{"compound": "non-crystalline Ga₂O₃", "system": "O atom (neighbours Ga at 1.77 Å (which has 4 O), Ga at 1.78 Å (4 O); 1.89 Å from the defect) at an O vacancy (charge +2; the missing O was bonded to 3 Ga; nearest metals Ga at 2.4 Å, Ga at 2.7 Å, Ga at 2.8 Å, Ga at 3.0 Å and Ga at 3.0 Å)", "method": "LAK with a full core hole on r2SCAN geometries", "remark": "such values missed their lab check; a learned potential made the glass", "E_onset(with defect) − E_onset(without defect) for the same atom's O K-edge absorption [eV]": -0.68, "defect-induced shift of the same atom's O K-edge absorption centroid [eV]": -0.12}
{"compound": "amorphous In-Ga-O with In:Ga = 2:1", "system": "O atom (neighbours Ga at 1.84 Å (which has 4 O), In at 2.18 Å (6 O), In at 2.20 Å (5 O); 2.19 Å from the defect) at an O vacancy (charge +2; the missing O was bonded to 2 In and 1 Ga; nearest metals In at 2.0 Å, In at 2.1 Å, Ga at 2.4 Å, In at 2.9 Å and Ga at 3.4 Å)", "method": "LAK with a full core hole on r2SCAN geometries", "remark": "such values missed their lab check; a learned potential made the glass; includes a lasting rearrangement of the glass", "E_onset(with defect) − E_onset(without defect) for the same atom's O K-edge absorption [eV]": 0.08, "defect-induced shift of the same atom's O K-edge absorption centroid [eV]": -0.52}
{"compound": "amorphous Ga-Zn oxide (Ga:Zn = 2:1)", "system": "O atom (neighbours Ga at 1.91 Å (which has 3 O), Zn at 1.94 Å (4 O), Zn at 2.11 Å (4 O), Zn at 2.13 Å (4 O); 2.37 Å from the defect) at an O vacancy (charge 0; the missing O was bonded to 2 Ga and 1 Zn; nearest metals Ga at 1.4 Å, Ga at 1.5 Å, Zn at 2.1 Å, Zn at 3.1 Å and Ga at 3.1 Å)", "method": "LAK with a full core hole on r2SCAN geometries", "remark": "such values missed their lab check; a learned potential made the glass", "E_onset(with defect) − E_onset(without defect) for the same atom's O K-edge absorption [eV]": -0.40, "defect-induced shift of the same atom's O K-edge absorption centroid [eV]": -0.03}
{"compound": "InGaZnO₄ (amorphous, low density, 5.24 g/cm³)", "system": "O atom (neighbours Ga at 1.75 Å (which has 3 O), Zn at 1.98 Å (5 O), Zn at 2.01 Å (4 O); 3.06 Å from the defect) at an O vacancy (charge +2; the missing O was bonded to 2 Ga and 1 Zn; nearest metals Ga at 2.3 Å, Ga at 2.8 Å, Zn at 3.4 Å and In at 4.0 Å)", "method": "r2SCAN with half a core hole", "remark": "such values missed their lab check; a learned potential made the glass", "E_onset(with defect) − E_onset(without defect) for the same atom's O K-edge absorption [eV]": -1.72, "defect-induced shift of the same atom's O K-edge absorption centroid [eV]": -0.56}